We ran PBEsol on HSE06 geometries on C on O's site next to interstitial H in alpha-Al2O3 in R-3c (charge 0, spin 1/2, about C1 symmetry, nucleus: Al with 5 O at 1.84 to 2.03 Å, 1 C at 1.97 Å and 1 H at 2.11 Å, 1.97 Å from the atom with the most spin) (remark: the isotropic part lacks core polarization) and found that its isotropic hyperfine parameter a for ²⁷Al is 40.5 MHz and its b(²⁷Al) = (A∥ − A_iso)/2 is 6.62 MHz.